{"compound": "AgIn10Se16", "space_group": "No. 115", "system": "spin-paired calculation", "method": "r2SCAN+rVV10", "heat of formation [eV/atom]": -0.61}
{"compound": "Nb5Se4", "space_group": "No. 87", "method": "r2SCAN meta-GGA", "heat of formation [eV/atom]": -0.80}
{"compound": "LiNbO3-type nickel titanate", "method": "HSE06 hybrid DFT", "heat of formation [eV/atom]": -2.52, "experiment": "NiTiO3 (R-3): formation enthalpy -1201 kJ/mol (298 K)"}
{"compound": "Cs2BeI4", "space_group": "No. 62", "method": "r2SCAN+rVV10", "heat of formation [eV/atom]": -1.36}
{"compound": "YAg3Si2O7", "space_group": "No. 176", "method": "r2SCAN meta-GGA", "heat of formation [eV/atom]": -2.21}
{"compound": "ZnGa3As3Te", "space_group": "R3m", "method": "r2SCAN+rVV10", "heat of formation [eV/atom]": -0.41}
{"compound": "Ba2Nb2O5N", "space_group": "No. 123", "method": "r2SCAN meta-GGA", "heat of formation [eV/atom]": -2.84}
{"compound": "LiSrCu", "space_group": "No. 12", "method": "r2SCAN meta-GGA", "heat of formation [eV/atom]": -0.01}
{"compound": "KSc21B24Sb6N6", "space_group": "No. 189", "method": "r2SCAN meta-GGA", "heat of formation [eV/atom]": -1.09}
{"compound": "Nd10SiO4(AsO4)9", "space_group": "I-4", "method": "r2SCAN meta-GGA", "heat of formation [eV/atom]": -2.61}
{"compound": "SmZnAsO", "space_group": "No. 166", "method": "HSE06 hybrid DFT", "heat of formation [eV/atom]": -1.92}
{"compound": "Fe8AuB8", "space_group": "No. 71", "method": "r2SCAN meta-GGA", "heat of formation [eV/atom]": -0.20}
{"compound": "BaSrCa4Ru8Si8", "space_group": "No. 123", "method": "r2SCAN meta-GGA", "heat of formation [eV/atom]": -0.71}
{"compound": "KCo3Al6Si2", "space_group": "P4mm", "method": "r2SCAN meta-GGA", "heat of formation [eV/atom]": -0.24}
{"compound": "Al7As4PS3", "space_group": "No. 26", "method": "r2SCAN+rVV10", "heat of formation [eV/atom]": -0.82}
{"compound": "Na3Ba3Ca3ScB6N12", "space_group": "No. 160", "method": "r2SCAN meta-GGA", "heat of formation [eV/atom]": -1.19}